DFT results

Calculations on an isolated slab with 6 metal-atom layers built from bulk ferroelectric Pca21 Hf0.5Zr0.5O2 in the (100) orientation (polar axis along c, alternating Hf/Zr layers, 2 extra O per 26 Å² on each face, bound as peroxide) with PBEsol on r2SCAN+rVV10 geometries (remark: not checked against measurements; the bare film is only metastable) yield an energy change from the bare film (per O added as a peroxide, taking up O2, negative if favorable) of 0.234 eV.
With LDA on r2SCAN+rVV10 geometries, we obtain for an isolated slab with 6 metal-atom layers built from bulk ferroelectric Pca21 ZrO2 in the (010) orientation (P ∥ c, 1 × (O → 2 Cl) per face, 27 Å² cell) (remark: not checked against measurements; the bare film is only metastable) an energy change from the bare film (per O replaced by 2 Cl, taking up HCl and giving off H2O, negative if favorable) of -1.787 eV.
With HSE06 on r2SCAN+rVV10 geometries, we obtain for a free-standing (010) film of 6 cation layers cut from polar orthorhombic (Pca21) HfO2 (polar axis c, with 1 × (3 O replaced by 2 N) on each face per 26 Å² cell) (remark: not checked against measurements; the bare film is only metastable) an energy change from the bare film (per 3 O replaced by 2 N, taking up NH3 and giving off H2O, negative if favorable) of 4.537 eV and a change in ionisation energy from the bare film (from the bulk band edge, mean of both faces) of -0.31 eV.